Calculated properties

monoclinic Na₃AsO₂S₂ in Cm, #8 was studied in r²SCAN+rVV10, where its theoretical density equals 2.65 g cm⁻³, its formation energy with respect to competing phases equals 45 meV per atom and its cohesive energy (E_coh) equals 3.68 eV atom⁻¹.
Ta2WOs in Fm-3m was studied in r²SCAN, where its r2SCAN plasma frequency equals 3.78 eV, its r2SCAN resistivity of a square wire of width 8 nm at 300 K equals 34.4 μΩ cm, its ρ_ph(77 K) from Ziman's formula with r2SCAN equals 1.22 μΩ cm, its temperature coefficient of the phonon-limited resistivity at 300 K in r2SCAN equals 0.366 % per K, its Drude momentum relaxation time at T = 300 K calculated with r²SCAN equals 39.6 fs and its ρ_max/ρ_min over crystal directions in r2SCAN equals 1.
Within r²SCAN, hexagonal AcB₆ in P6/mmm, #191 is found to have a smallest principal value of ħω_p of 2.36 eV, a flat-surface solar absorptance of 61 %, a plasmonic quality factor −ε_1/ε_2 at 555 nm of 0.00, a reflectivity R(λ = 555 nm) of 14 %, a visible light transmittance of a film 10 nm thick of 86 % and a reflectance difference between polarizations at 555 nm of 4 points.
Within rev-vdW-DF2, rhombohedral Sb₂SI in R3̄m, #166 is found to have a calculated energy gap of 0.00 eV.
Na3Al3(BO3)4 in I-43d was studied in r²SCAN, of the electrons alone, at long wavelengths, where its refractive index equals 1.453 and its birefringence magnitude equals 0.000.
Within r²SCAN+rVV10, monoclinic Si₃Cl₄F₄ in Cc, #9 is found to have a volume of 22.1 Å³ per atom.
Within r²SCAN+rVV10, monoclinic KPH₂Se₂ in C2/c, #15 is found to have a theoretical density of 2.54 g cm⁻³, a formation energy with respect to competing phases of 6 meV per atom and a cohesive energy (E_coh) of 2.92 eV atom⁻¹.
tetragonal ordered Cd₀.₅Zn₀.₅Cl₂ in I4̄, #82 was studied in r²SCAN+D4, where its theoretical density equals 3.29 g cm⁻³ and its formation energy with respect to competing phases equals 52 meV per atom.
Within r²SCAN, from the optical spectrum, tetragonal CaPd₂P₂ in I4/mmm, #139 is found to have a ħω_p (Drude) of 5.08 eV.
cubic LuPtAs in F4̄3m, #216 was studied in r²SCAN+D4, where its magnetization M equals 0.00 Bohr magnetons per atom.
Within r²SCAN+rVV10, tetragonal RbBrF in I4/mmm, #139 is found to have a volume of 25.9 Å³ per atom.
Within BSE on r²SCAN, rhombohedral NH₃F in R3̄m, #166 is found to have a linear dichroism in N K-edge XAS of 16.450 Mb and a Bethe-Salpeter exciton binding energy E_b of the first N 1s absorption peak of 5.0 eV.